## rutile (101) TiO₂/SiO₂ SL, alternating 2 and 2 cation planes, zero stress, space group P21/c, ideal rutile axes
PBEsol results
remark: the same calculation in PBEsol on the r2SCAN+rVV10 structure missed its lab check
optical relative permittivity parallel to a: 5.20
ion-clamped dielectric constant along b: 5.41
high-frequency dielectric constant along c: 5.79